With DFT-PBEsol, we obtain for diffusion of the pair of substitutional P and a vacancy on Si sites along the (113) twin boundary in C54 TiSi2 (with a the shortest axis and c the longest) (remark: not checked against measurements) a segregation energy from the same defect in bulk TiSi2 (negative if bound) of -1.94 eV.